The etch step (*O)3Si(OH) + HF(g) + HF(g) → (*O)2SiF(OH) + *OH + HF(g) (HF breaking the Si-O back bond, with a second HF as the proton's relay) on amorphous SiO2 with 4.1 OH per nm² (at a site where one Si atom starts bonded to O at 1.60, O at 1.63, O at 1.64, O at 1.64 Å, 1.45 nm² cell) was studied in ωB97M-V//r2SCAN+rVV10 (remark: not checked against measurements; one patch of a glass that a learned potential made; one site of one small amorphous model; the surface is metastable, as it has a lower form), where its total adsorption energy of both molecules before reaction, negative if bound equals -1.15 eV.